Calculated properties

crystal & symmetry & system & method & result \\
\hline
Ga$_4$Te$_2$SeS & P3m1 & P3m1 site ordering, fraction of unlike pairs = 12% & PBE+D3(BJ) & ρ$_{calc}$ 5.089 g/cm3; average nearest-neighbor distance 2.494 Å; cell length a 3.892 Å; c lattice constant 32.10 Å \\
InBN$_2$ & P3m1 & - & DFT (PBEsol) & ρ$_{calc}$ 6.143 g/cm3; average nearest-neighbor distance 1.702 Å; cell length a 3.040 Å; c lattice constant 5.189 Å; In-site bond length averaged over the 4 nearest neighbours 2.077 Å \\